Calculated properties

- amorphous SiO2 (1.4 free OH nm⁻²), one impact of a neutral 5 eV F atom, incident along the normal, aimed at a point 0.1 Å from the highest Si atom, on a line that passes 1.28 Å from O at the top and 1.96 Å from H 0.1 Å above the top, slab at 0 K, at the moment of the greatest force on the projectile: RPBE on r2SCAN geometries (remark: not checked against measurements; one trajectory, not a mean; a learned potential made the glass) potential energy relative to the slab at rest and the projectile at infinity 2.35 eV
- clean TiN(100), one impact of a neutral 25 eV Ar atom, normal incidence, aimed at a point 0.1 Å from the middle of the widest gap between the top atoms, trajectory passing 1.40 Å and 1.58 Å from two topmost N atoms, slab at 0 K, at peak force on the projectile: RPBE on r2SCAN geometries (remark: not checked against measurements; one trajectory, not a mean) potential energy relative to the slab at rest and the projectile at infinity 15.33 eV
- clean (100) surface of silicon with buckled dimers in a p(2×2) arrangement, one impact of a neutral 50 eV Ar atom, normal incidence, impact parameter 1.31 Å to Si (0.7 Å below the top) and 0.90 Å to another Si (1.4 Å below the top), slab at 0 K, at the instant of peak force on the projectile: r2SCAN+rVV10 on r2SCAN geometries (remark: not checked against measurements; one trajectory, not a mean) potential energy relative to the slab at rest and the projectile at infinity 19.58 eV
- chlorinated monoclinic HfO2(-111) with 2.3 terminal and 6.9 bridging Cl per nm², one impact of a neutral 15 eV Ar atom, incident along the normal, aimed at a point 0.1 Å from the highest atom, which is Cl, on a line that passes 0.07 Å from Cl 2.1 Å above the top and 0.70 Å from Hf 0.2 Å below the top, slab at 0 K, at the moment of the greatest force on the projectile: PBEsol on r2SCAN geometries (remark: not checked against measurements; one trajectory, not a mean) potential energy relative to the slab at rest and the projectile at infinity 7.31 eV
- F-bearing amorphous Al2O3, rearranged, one impact of a neutral 25 eV H atom, incident along the surface normal, on a trajectory passing 1.32 Å from the F atom 0.7 Å above the top and 1.45 Å from the Al atom 0.5 Å below the top, substrate at 0 K, at the moment of maximum force on the projectile: r2SCAN meta-GGA (remark: not checked against measurements; one trajectory, not a mean; a learned potential made the glass) potential energy relative to the slab at rest and the projectile at infinity 12.66 eV
- single-layer WSe2, one impact of a neutral 15 eV Ar atom, perpendicular impact, aimed 0.51 Å laterally from a surface Se at the very top and 1.48 Å from a W atom 1.7 Å beneath the top, 0 K slab, at the instant of greatest force on the projectile: r2SCAN meta-GGA (remark: not checked against measurements; one trajectory, not a mean) potential energy relative to the slab at rest and the projectile at infinity 9.66 eV
- single-layer MoS2, one impact of a neutral 25 eV Ar atom, normal incidence (polar angle 0°), impact parameter 0.1 Å to the highest atom (S), 0.10 Å to top S and 1.73 Å to Mo 1.6 Å below the top, slab temperature 0 K, at the force maximum on the projectile: RPBE on r2SCAN geometries (remark: not checked against measurements; one trajectory, not a mean) potential energy relative to the slab at rest and the projectile at infinity 12.88 eV
- freestanding 1L h-BN, one impact of a neutral 25 eV H atom, incident along the normal, on a line that passes 0.71 Å from B at the top and 0.73 Å from N at the top, slab at 0 K, at the moment of the greatest force on the projectile: RPBE on r2SCAN geometries (remark: not checked against measurements; one trajectory, not a mean) potential energy relative to the slab at rest and the projectile at infinity 10.60 eV
- rearranged amorphous Si3N4 with NH2 and NH groups, one impact of a neutral 50 eV Ar atom, normal incidence, impact parameter 1.32 Å to N (3.1 Å below the top) and 1.86 Å to another N (2.8 Å below the top), slab at 0 K, at the instant of peak force on the projectile: RPBE on r2SCAN geometries (remark: not checked against measurements; one trajectory, not a mean; a learned potential made the glass) potential energy relative to the slab at rest and the projectile at infinity 26.37 eV
- Cl-covered Si0.5Ge0.5(100)(2×1) (two Cl per dimer, one on each atom), one impact of a neutral 25 eV Kr atom, normal incidence aimed 0.53 Å from Cl and 1.22 Å from Ge, the first 2.0 Å above the top and the second at the top, slab at 0 K, at F_max on the projectile: PBEsol on r2SCAN geometries (remark: not checked against measurements; one trajectory, not a mean) potential energy relative to the slab at rest and the projectile at infinity 8.59 eV